1. Sc₃GaO in Pm3̄m: r²SCAN r2SCAN electron-phonon resistivity at 300 K in the lowest-resistivity direction, including any SOC correction 32.45 uOhm cm
2. α-Nb₂C in Pnma: r²SCAN r2SCAN electron-phonon resistivity at 300 K in the lowest-resistivity direction, including any SOC correction 29.26 uOhm cm
3. PrAl₂Si₂ in P3̄m1: r²SCAN r2SCAN electron-phonon resistivity at 300 K in the lowest-resistivity direction, including any SOC correction 13.03 uOhm cm
4. Rh₆Zn₅Ga in Cmmm: r²SCAN r2SCAN electron-phonon resistivity at 300 K in the lowest-resistivity direction, including any SOC correction 4.06 uOhm cm
5. Sc4SeS4 in C2/m: r²SCAN r2SCAN electron-phonon resistivity at 300 K in the lowest-resistivity direction, including any SOC correction 37.60 uOhm cm
6. LaMg4Cu in P-62m: r²SCAN r2SCAN electron-phonon resistivity at 300 K in the lowest-resistivity direction, including any SOC correction 19.08 uOhm cm
7. Li₂PdH₂ in I4/mmm: r²SCAN r2SCAN electron-phonon resistivity at 300 K in the lowest-resistivity direction, including any SOC correction 7.42 uOhm cm
8. Sc₃Mg₂Zr in P4/mmm: r²SCAN r2SCAN electron-phonon resistivity at 300 K in the lowest-resistivity direction, including any SOC correction 35.71 uOhm cm
9. Cu₈As in I4/mmm: r²SCAN r2SCAN electron-phonon resistivity at 300 K in the lowest-resistivity direction, including any SOC correction 8.68 uOhm cm
10. LiBa₂Pd in P6₃/mmc: r²SCAN r2SCAN electron-phonon resistivity at 300 K in the lowest-resistivity direction, including any SOC correction 64.46 uOhm cm
11. Ti₃SiN₂ in P6₃/mmc: r²SCAN r2SCAN electron-phonon resistivity at 300 K in the lowest-resistivity direction, including any SOC correction 49.32 uOhm cm
12. BaZn₃Al₂ in P6/mmm, spin-orbit: if heavy: r²SCAN r2SCAN electron-phonon resistivity at 300 K in the lowest-resistivity direction, including any SOC correction 17.46 uOhm cm, r2SCAN electrical resistivity anisotropy ratio (max/min, including any SOC correction) 1.46, Ziman resistivity ρe-ph at T = 77 K (r²SCAN plus SOC correction, if any) 4.11 uOhm cm, temperature coefficient of the phonon-limited resistivity at 300 K (r2SCAN, with any spin-orbit correction) 0.354 % per K, r2SCAN Drude scattering time τ of electrons at 300 K, including any SOC correction 9.3 fs, intraband plasma energy at the r2SCAN level 4.88 eV